Calculated properties

Within HSE06 hybrid DFT, the point defect v(O) in monoclinic zirconia (#14) (charge +1, spin 1/2, on the O site with 3 Zr at a mean 2.09 Å, about C1 symmetry, nucleus: Zr with 6 O at 2.04 to 2.26 Å, 3.47 Å from the atom with the most spin) (remark: hardly checked against measurements for such a metal; much of the isotropic part may be the PAW potential's error; the isotropic part is numerically unsure by about 3 MHz; the orbital term is left out, and may be large; the isotropic part lacks core polarization) is found to have a smallest-magnitude principal value of the ⁹¹Zr hyperfine tensor of -12.7 MHz, an intermediate-magnitude principal value of the ⁹¹Zr hyperfine tensor of -18.8 MHz and a largest-magnitude principal value of the ⁹¹Zr hyperfine tensor of -46.7 MHz. The point defect Cu(Hf) in ordered Hf0.5Zr0.5O2 (#7) (polar orthorhombic phase, Hf and Zr in alternate (001) planes, charge 0, spin 3/2, about C1 symmetry, nucleus: Zr with 7 O at 2.03 to 2.29 Å, 3.62 Å from the atom with the most spin) was studied in HSE06 hybrid DFT (remark: hardly checked against measurements for such a metal; a lower, rearranged state exists; the isotropic part is numerically unsure by about 3 MHz; the isotropic part lacks core polarization), where its smallest-magnitude principal value of the ⁹¹Zr hyperfine tensor equals -2.31 MHz, its intermediate-magnitude principal value of the ⁹¹Zr hyperfine tensor equals -2.63 MHz and its largest-magnitude principal value of the ⁹¹Zr hyperfine tensor equals -4.98 MHz.